Simulation summary

| Compound | Case | Method | Remark | Fractional lattice constant change divided by dopant number density [Å^3] | Calculated Eg(strained) − Eg(unstrained) for the dopant-induced lattice strain alone [eV] |
|---|---|---|---|---|---|
| InAs (F-43m) with 6.25% of the As atoms replaced by Cl (1.1×10²¹ cm⁻³) | periodic array of neutral dopants, at the undoped r2SCAN+rVV10 lattice, site symmetry mm2 | r²SCAN | not checked against measurements; the host is distorted throughout the cell | -0.75 | 0.014 |
| In2O3 in the Ia-3 structure with 1.56% substitution of In by Pb (4.8×10²⁰ cm⁻³) | dopants neutral and periodically repeated, 6-fold coordinated by O, cell held at the undoped r2SCAN lattice, Wyckoff site symmetry 2 | r²SCAN | not checked against measurements; another form is close in energy, and other methods may prefer it | 2.74 | -0.022 |